We ran r2SCAN on HSE06 geometries on an As-for-N substitution in AlN (charge +2, spin 1, about Cs symmetry, nucleus: N with 4 Al at 1.86 to 1.92 Å, 3.01 Å from the atom with the most spin, mean of 2 alike) and found that its ¹⁴N NQCC is -0.42 MHz and its spin density integrated over the atom's Voronoi cell is 0.113 electrons. When Fe on Si's site in beta-Si3N4 in P63/m (charge +1, spin 5/2, about Cs symmetry, nucleus: N with 2 Si at 1.70 to 1.72 Å and 1 Fe at 1.84 Å, 1.84 Å from the atom with the most spin, mean of 2 alike) is calculated with r2SCAN on HSE06 geometries (remark: a state with opposed spins is lower; not HSE06's ground state), the ¹⁴N NQCC is -1.03 MHz and the spin density integrated over the atom's Voronoi cell is 0.165 electrons.